At the rev-vdW-DF2 level, atomic N on the Al/Ni-terminated NiAl(110) surface (the most weakly bound atom of an adsorbed layer of 10.0 N atoms/nm² (7 per cell), with the others left on the surface, most stable site) (remark: the layer reconstructs the surface, and other reconstructions may be lower; metastable, as a structure with a displaced host atom lies over 1 eV lower) shows a N height above the topmost atoms of the clean surface of 1.01 Å, a shortest N–Al distance of 1.80 Å, a shortest N–Ni distance of 2.02 Å, a nearest-neighbor N–N distance between this atom and the rest of the layer of 2.84 Å and a net Bader charge of N of -1.73 e.
According to rev-vdW-DF2, subsurface nitrogen occupying an interstitial position in Sc-terminated ScSi(010) (axes c < a < b, the most weakly bound atom of an adsorbed layer of 5.2 N atoms/nm² (3 per cell), with the others left on the surface, most stable site up to 2.15 Å deep) has a N height above the topmost atoms of the clean surface of -1.00 Å, a shortest N–Si distance of 1.75 Å, a shortest N–Sc distance of 2.06 Å, a nearest-neighbor N–N distance between this atom and the rest of the layer of 2.67 Å and a net Bader charge of N of -2.05 e.
At the rev-vdW-DF2 level, the N adatom on the mixed Si/Ti-terminated TiSi(210) surface (axes b < c < a, the most weakly bound atom of an adsorbed layer of 5.1 N atoms/nm² (5 per cell), with the others left on the surface, most stable site) shows a N height above the topmost atoms of the clean surface of -0.36 Å, a shortest N–Si distance of 1.80 Å, a shortest N–Ti distance of 1.90 Å, a nearest-neighbor N–N distance between this atom and the rest of the layer of 2.67 Å and a net Bader charge of N of -1.81 e.